First-principles data

tetragonal BrClH2Sr2 in P4mm, neutral point defect V_H, 24-atom simulation cell by HSE06@PBE → calculated largest Eg near the Fermi energy 3.318 eV, calculated HOMO-LUMO energy gap ΔEHL 1.496 eV, total magnetization of the cell 1 μ_B, maximum local spin moment 0.041 μ_B
rhombohedral CGePb2 in R3m, (11-20) facet, 8.2 Å thick film by DFT (PBE) → electron work function 3.80 eV
Mg2SnSiN4 in I-4 by DFT (PBEsol) → ⟨ε∞⟩ 5.285
monoclinic Al6AsP2Sb3 in Cm, (010) facet, 12.4 Å thick film by DFT (PBE) → CBM depth below vacuum 4.13 eV
cubic barium tin oxide, point defect Nb_Sn, 1-in-8 replacement by DFT (PBEsol) (remark: doubtful) → total magnetization of the cell 0.129 μ_B, maximum local spin moment 0.014 μ_B
LuAuGe in P63mc by r2SCAN meta-GGA (remark: doubtful) → density of states N(E) averaged over approximately EF ± 0.2 eV 0.102 states/eV per atom
alpha-molybdenum digermanide, (001) facet, 8.5 Å thick film by DFT (PBEsol) → specific surface energy 2.43 J m⁻²
bct tin in I4/mmm, point defect As_Sn, 1-in-32 replacement by DFT (PBEsol) (remark: doubtful) → substitution energy E_sub -0.09 eV
trigonal Al2PSb in P3m1 by DFT (PBEsol) → polycrystalline shear modulus in the Voigt-Reuss-Hill approximation 33.94 GPa, VRH Young's modulus 86.82 GPa, c11 114.8 GPa, c12 44.09 GPa, c13 33.81 GPa, c33 136.7 GPa
monoclinic S4SnTi in P2/m by r²SCAN+rVV10 → mean atomic volume 21.4 A^3/atom
gamma-MoC in P-6m2, (11-20) surface, 4.3 Å film by DFT (PBE) (remark: doubtful: it includes the strain energy of another functional's geometry) → specific surface energy 3.56 J m⁻²
monoclinic Ba2O6TiZr in Cm, neutral point defect V_O (next to 2 Zr), 30-atom simulation cell by r2SCAN meta-GGA (remark: doubtful: the moment doesn't fit the electron count, so bands are partly filled on this k-mesh) → total magnetization of the cell 1.776 μ_B, maximum local spin moment 0.148 μ_B
HgZnTe2 in P-4m2, Bi substituting for Te, 25% Bi by DFT (PBEsol) → length of lattice vector c 6.572 angstrom, mean distance between the dopant and its 4 nearest neighbours 2.757 angstrom, volumetric strain based on volume per atom 1.106 %
rhombohedral zinc tin nitride in R3m, (11-20) facet, 5.1 Å thick film by DFT (PBE) → ionization potential (IP) 5.25 eV
hexagonal Sc2SeTe2 in P-6m2, neutral point defect Sc_i, 35-atom simulation cell by DFT (PBE) → largest host-atom relaxation distance 2.662 angstrom
fcc copper, (110) facet, 6.3 Å thick film by DFT (PBEsol) → average nearest-neighbour interatomic distance 2.460 angstrom, slab thickness between the outermost nuclei 4.903 angstrom, separation of the closest pair of atoms 2.452 angstrom
3R-molybdenum diselenide, nanosheet, 1 ML by LDA+SOC → ionization potential (IP) 5.46 eV
orthorhombic MgO4SiZn in Imma by SevenNet-0 (machine-learned potential) → polycrystalline shear modulus in the Voigt-Reuss-Hill approximation 88.97 GPa, VRH Young's modulus 229.2 GPa, ν_VRH 0.288, aggregate compressional wave velocity VP 8.270 km s⁻¹, S-wave velocity of the polycrystalline material 4.514 km s⁻¹, Debye temperature from elastic wave velocities 698.6 K
tetragonal GeHf4O16Si2Sn in P-4m2 by DFT (PBEsol) → CBM effective mass 0.68 mₑ
rhombohedral HfNb2Si4Ti in R3m, neutral point defect V_Si (next to 3 Hf and 3 Ti), 32-atom simulation cell by r2SCAN meta-GGA → density of states N(E) averaged over approximately EF ± 0.4 eV 0.561 states/eV per atom
GaAlP2 in Pmn21, (100) surface, 5.8 Å film by DFT-LDA → specific surface energy 1.00 J m⁻²
orthorhombic zirconium nitride bromide in Pmmn, nanosheet, 1 ML by PBE+D3(BJ) → average nearest-neighbour interatomic distance 2.347 angstrom, height difference Δz between the highest and lowest atoms 5.964 angstrom, lattice parameter a 3.603 angstrom, b-axis length 4.104 angstrom
trigonal Cd2HgSeTe2 in P3m1, neutral point defect Hg_Se, 24-atom simulation cell by HSEsol → calculated largest Eg near the Fermi energy 0.345 eV, calculated HOMO-LUMO energy gap ΔEHL 0.059 eV
rhombohedral CdSb2Sn in R3m, (11-20) facet, 9.3 Å thick film by r2SCAN meta-GGA → ionization potential (IP) 4.72 eV